DFT results

r²SCAN+rVV10 gives the band of the antisymmetric deformation of CH3 bonded to O (4 modes per cell) at the reacting site after the step O-Hf(OMe)3* → O-HfH(OMe)2* + H2C=O (earlier: Hf(OMe)4 monomer binds at O-H and loses OMe as MeOH) on α-cristobalite SiO2(101) with 4.9 single silanols per nm² (1.6 nm² cell) (remark: such values missed their lab check in r2SCAN+rVV10; the product may have lower forms) a harmonic wavenumber (intensity-weighted mean) of 1487 cm-1 and a harmonic wavenumber with D in place of H of 1072 cm-1.